Calculated properties

[PET-OMAD-S (machine-learned potential)] SnGe2SeTe2 [P3m1, no. 156] (remark: without LO-TO splitting): ω_max(Γ) = 176 1/cm
[DFT-PBEsol] SnSiO4 [P321, no. 150] (remark: without LO-TO splitting): ω_max(Γ) = 1160 1/cm
[DFT-r2SCAN] Sb, 2D sheet (remark: without LO-TO splitting): ω_max(Γ) = 209 1/cm
[DFT (LDA)] NaCl-type ScBi (remark: without LO-TO splitting): ω_max(Γ) = 203 1/cm